formula & case & functional & remark & static permittivity perpendicular to c (at fixed strain) & static permittivity along c (at fixed strain) \\
\hline
wurtzite ZnO:Zr with 2.08% cation-site substitution and 2.08% of cation sites vacant for charge compensation & fully relaxed, single Zn₄₆ZrO₄₈ SQS & DFT-LDA & not checked against measurements & 9.48 & 11.59 \\
wurtzite GaN with Be on 4.17% of the cation sites and Si on 4.17% of the cation sites & stress-free, one quasi-random Ga44Be2Si2N48 cell & HSE06 hybrid DFT & not checked against measurements & 9.35 & 10.38 \\
wz-ZnO:Na,B with 8.33% Na and 8.33% B as percentages of all cation sites & fully relaxed, single Zn₄₀Na₄B₄O₄₈ SQS & HSE06 hybrid DFT & not checked against measurements & 8.64 & 11.10 \\
wz-GaN:Mg,Hf with 16.7% Mg and 16.7% Hf as percentages of all cation sites & film orientation (0001), 0% biaxial strain, Ga₃₂Mg₈Hf₈N₄₈ simulation cell, one quasi-random structure & DFT-LDA & not checked against measurements & 10.47 & 12.75 \\